First-principles data

Sc2IrAl (space group P4/mmm), (110) surface, 7.0 Å film
functional: DFT (PBEsol)
E_surf: 1.59 J/m²

Pt₂Mo₅Nb (space group P4̄m2)
functional: r2SCAN meta-GGA
a-axis lattice constant: 5.011 angstrom
lattice parameter c: 5.025 angstrom

kutnohorite MnCaC₂O₆, Ag on the Ca site, substitution level 1/4
functional: r2SCAN meta-GGA
a-axis lattice constant: 4.867 angstrom
lattice parameter c: 16.22 angstrom
average distance from the dopant site to its 6 nearest neighbors: 2.454 angstrom
change in average atomic volume: -1.200 %

NiYMg₂ (space group Cmcm), (010) surface, 9.9 Å slab
functional: HSE06 hybrid DFT
DOS near EF (about ±0.2 eV): 0.506 states/eV per atom

Mn5Si3-type Zr₅Si₃, Ru on the Zr site (8-fold site), x_Ru = 10%
functional: HSE06 hybrid DFT
DOS near EF (about ±0.4 eV): 0.391 states/eV per atom

Y2Cu4AlGe3 (space group C222), Sn substituting for Ge (5-fold site), 1 in 9
functional: DFT (PBEsol)
substitution energy: 0.61 eV

In₃ZrHf₃ (space group P6₃/m), (0001) surface, 5.0 Å slab
functional: r2SCAN meta-GGA
mean nearest-neighbour (NN) spacing: 2.961 angstrom
slab thickness between the outermost nuclei: 3.244 angstrom
shortest interatomic distance: 2.914 angstrom

Mo2Si3C5 (space group Imm2), (010) surface, 15.3 Å film
functional: DFT (PBEsol)
DOS near EF (about ±0.2 eV): 0.541 states/eV per atom